Simulation summary

α-Al2O3(0001) with mixed termination after chlorination, 5.1 terminal Cl and 5.1 bridging OH per square nanometre, surface Al atom (bonded to 3 O, H and Cl; 1.9 Å below the adsorbate-free surface's top heavy atom) beside the adsorbed product of the step O-H* + SiH2(NEt2)2 → O-SiH2(NEt2)* + HNEt2, 0.73 nm⁻² coverage | r2SCAN on r2SCAN+rVV10 geometries (remark: the product may have lower forms) | Bader charge of Al (ground state) 2.46 e | Bader charge of Al (with the core hole, counting its charge) 2.80 e
Ti3SiC2 (P63/mmc), O trapped at a vacancy of Si | RPBE on rescaled r2SCAN geometries (remark: not checked against measurements; the lowest interstitial has a host atom off its site, which may take a high barrier to reach) | log10 of the vacancies per host atom needed to trap half of the O (100 °C) -16.8 | log10 of the vacancies per host atom needed to trap half of the O (400 °C) -9.4 | log10 of the vacancies per host atom needed to trap half of the O (800 °C) -6.0